Q: What does r²SCAN give for a Ga atom (bonded to 4 O; 2.86 Å from the defect) at interstitial H (charge +1; as a hydroxyl; nearest metals Ga at 2.4 Å, Zn at 2.5 Å, Zn at 2.5 Å, Ga at 2.6 Å and Ga at 2.8 Å) in amorphous Ga-Zn oxide (Ga:Zn = 5:1) (remark: such values missed their lab check; a learned potential made the glass)?
A: The ⁷¹Ga quadrupolar coupling constant C_Q is 12.1 MHz and the quadrupolar asymmetry parameter ηQ is 0.33.

Q: What does LAK on r²SCAN geometries give for a Ga atom (bonded to 4 O; 3.74 Å from the defect) at interstitial H (charge +1; as a hydroxyl; nearest metals Zn at 2.4 Å, Ga at 2.5 Å, Ga at 2.5 Å, In at 2.7 Å and In at 2.8 Å) in amorphous 1:4:1 indium-gallium-zinc oxide (remark: such values missed their lab check; a learned potential made the glass)?
A: The ⁷¹Ga quadrupolar coupling constant C_Q is 16.6 MHz.